Calculated properties

α-alumina, Zr$_\text{Al}$, charge 0, spin 1/2, about C1 symmetry, nucleus: Al with 6 O at 1.80 to 2.00 Å, 3.25 Å from the atom with the most spin; PBEsol on HSE06 geometries; quadrupole coupling eQVzz/h of ²⁷Al -4.31 MHz; net spin on the atom (in its Voronoi cell) 0.007 electrons